Simulation summary

r2SCAN+rVV10 run on unmodified (10-10) surface of B4-type (wurtzite) ZnO, top Zn atom (originally bonded to 3 O) carrying 2 Cl and 1 PMe3 (the surface has 2 H on its O atoms), in-plane supercell area: 1.34 nm2 (remark: a state may be metastable) finished: Bader charge of the Zn atom = 1.08 e, total Bader charge of the ligands = -0.99 e, outward displacement of the Zn atom = 2.08 Å, length of the Zn atom's shortest bond to the surface = 1.91 Å, number of the Zn atom's remaining bonds to the surface = 1